First-principles data

* ScInN2 in P4/mmm, +1% uniaxial strain along [001]: HSE03 calculated direct gap E$_g$,dir 1.889 eV
* ordered Sn$_{0.25}$Ge$_{0.75}$Se in Pm, (001) in-plane biaxial strain of +3%, no out-of-plane cell relaxation: PBE0 calculated direct gap E$_g$,dir 2.041 eV
* NaBiZr2O6 in Fm-3m: AM05 calculated direct gap E$_g$,dir 0.838 eV
* Co3InPbS2 in R-3m, -4.5% biaxial strain in the (0001) plane: HSE06 calculated direct gap E$_g$,dir 1.461 eV
* Sc2InN3 in Immm: HSE06 calculated direct gap E$_g$,dir 2.843 eV
* ZrPtGe in F$\bar{4}$3m: PBE calculated direct gap E$_g$,dir 1.864 eV
* MgZn2S2Se in P3m1, -1.5% biaxial strain in the (0001) plane: HSE06@PBE calculated direct gap E$_g$,dir 2.609 eV
* Sr$_3$ReH$_7$ in P6$_3$/mmc: PBE0@PBE calculated direct gap E$_g$,dir 2.656 eV